Calculated properties

## CaRhNiSi2 (space group I-4m2)
r2SCAN meta-GGA results
volume: 15.8 Å³ per atom

## MoVS3Te (space group #156), Mo-site Fe (3-fold site), 1 of 6 replaced
HSE06 hybrid DFT results
remark: doubtful
net spin moment of the cell: 8.002 μB
largest spin moment on one atom: 3.276 μB

## Mg3LuSc2N3O3 (space group C2/m)
DFT (PBEsol) results
longitudinal speed of sound in a polycrystal: 8.132 km/s
transverse speed of sound in a polycrystal: 5.012 km/s
elastic Debye temperature: 742.7 K

## GeBiTe3 (space group #162), Bi-site Pb, 1 of 6 replaced
rVV10 results
remark: doubtful
substitution energy: -0.01 eV

## L12 Ni3Fe (space group Pm-3m), Nb substituting for Fe, 1 in 8
r²SCAN+rVV10 results
density of states within about 0.4 eV of the Fermi level: 0.593 states/eV per atom
spin polarisation near the Fermi level: -52.84 %
net spin moment of the cell: 37.69 μB
largest spin moment on one atom: 3.293 μB

## Pd8SnAs2 (space group #2)
rev-vdW-DF2 results
density of states within about 0.4 eV of the Fermi level: 0.415 states/eV per atom

## Pt4SSe2Te5 (space group #156), neutral missing Pt atom (site 2 of 4), 36-atom simulation cell
HSE06 hybrid DFT results
remark: doubtful: the average over energy may be far from the value at the Fermi level itself, and can even change the other way
density of states within about 0.4 eV of the Fermi level: 0.238 states/eV per atom

## (100) TaIr surface (space group #51), d_slab = 20.6 Å
DFT (PBEsol) results
work function: 4.50 eV

## Mn5Fe7Pd2Ni2 (space group #6), neutral missing Ni atom (next to 8 Fe and 4 Mn), 32-atom simulation cell
DFT (PBEsol) results
remark: doubtful
density of states within about 0.4 eV of the Fermi level: 1.222 states/eV per atom
spin polarisation near the Fermi level: -8.22 %
net spin moment of the cell: 28.48 μB
largest spin moment on one atom: 2.627 μB

## (0001) Cu3Sn surface (space group #194), d_slab = 6.4 Å
r2SCAN meta-GGA results
surface energy: 1.07 J/m²

## (100) MgMnCu2S4 surface (space group #121), d_slab = 8.0 Å
DFT (PBEsol) results
net moment: 0.38 μB per atom

## Ga2SiSe (space group #122)
DFT (PBEsol) results
elastic constant C33: 96.50 GPa
elastic constant C44: 41.97 GPa
highest zone-centre vibration of the computed cell: 407.2 cm⁻¹
Poisson's ratio (Hill average): 0.276
longitudinal speed of sound in a polycrystal: 4.953 km/s
transverse speed of sound in a polycrystal: 2.753 km/s

## Pt5NiAs (space group #47)
r2SCAN meta-GGA results
density of states within about 0.4 eV of the Fermi level: 0.835 states/eV per atom
largest spin moment on one atom: 1.160 μB

## LaTlInBiSe4 (space group P2/m)
r2SCAN meta-GGA results
mean distance from In to its 6 nearest neighbours: 3.297 Å
mean distance from Tl to its 6 nearest neighbours: 3.331 Å

## Hf2Zr3C2N3 (space group #8), neutral missing C atom (next to 6 Zr), 30-atom cell, μ_i = μ_i(pure element)
DFT (PBEsol) results
defect formation energy: 1.46 eV

## Pb6Te3Se2S (space group #25)
GAM results
remark: doubtful: the cells may differ in a second way, such as a distortion that only some of them made, so their differences needn't come from the stated change
energy of formation: -0.36 eV per atom